Simulation summary

At the transition-state theory on rev-vdW-DF2//r2SCAN+rVV10 level, the reaction Hf(NMe2)4 → C8H23HfN4* + H* (by C-H scission; Hf(NMe2)4 = tetrakis(dimethylamido)hafnium) at a full inhibitor layer of CF3COOH (bound by CF3COOH → C2OF3* + O* + ½ H2; 3.4 per nm²), less one molecule per cell, on W (110), bare (cell footprint 1.48 nm², gas pressure set to 10 Pa) (remark: not checked against measurements; a product has no bond to the surface, and might desorb; with estimated vibrations) shows a log10 of the rate constant of the reverse reaction in s⁻¹ at 250 °C of 6.9.
At the transition-state theory on HSE06-D3(BJ)//r2SCAN+rVV10 level, the reaction O-H* + CoCp2 → O-Co(C5H5)* + CpH (CoCp2 = bis(cyclopentadienyl)cobalt) at a full inhibitor layer of (dimethylamino)trimethylsilane (bound by SiMe3(NMe2) + H* → SiC3H9* + C2H7N; 2.8 per nm²) on amorphous SiO2 film surface with an areal OH density of 4.1/nm² (cell footprint 1.45 nm², gas pressure set to 10 Pa) (remark: not checked against measurements; a higher saddle may lie on the way; a spectator ligand has slipped on or left its metal; from a constrained structure, not a true saddle; one patch of a glass that a learned potential made; the slab has a lower form; with estimated vibrations) shows a log10 of the rate constant of the reverse reaction in s⁻¹ at 250 °C of 10.2.
At the transition-state theory on r2SCAN+rVV10 level, the reaction MoO2Cl2 → MoO2Cl2* (between the inhibitors) at a full inhibitor layer of ethanethiol (bound by EtSH → C2H5S* + ½ H2; 5.9 per nm²) on Mo (110), bare (cell footprint 1.54 nm², gas pressure set to 10 Pa) (remark: not checked against measurements; from a constrained structure, not a true saddle; the inhibitors move aside, over an unknown barrier; the top may be a constrained point on the way into the layer; with estimated vibrations) shows a log10 of the rate constant of the reverse reaction in s⁻¹ at 400 °C of -5.7 and a log10 of the reaction probability at 400 °C of -2.2.
At the transition-state theory on rev-vdW-DF2//r2SCAN+rVV10 level, the reaction N-H* + Ru(EtCp)2 → N-Ru(EtCp)* + EtCpH (Ru(EtCp)2 = bis(ethylcyclopentadienyl)ruthenium) on amorphous Si3N4 film surface with NH2 and NH site densities of 4.3 and 4.3 nm⁻², respectively (cell footprint 1.16 nm², gas pressure set to 10 Pa) (remark: this method missed its lab check on sticking probabilities; a higher saddle may lie on the way; a lower path may exist; its edge-sharing tetrahedra may be unusually reactive; one patch of a glass that a learned potential made; the slab has a lower form) shows a log10 of the rate constant of the reverse reaction in s⁻¹ at 250 °C of 9.4 and a log10 of the reaction probability at 250 °C of -20.7.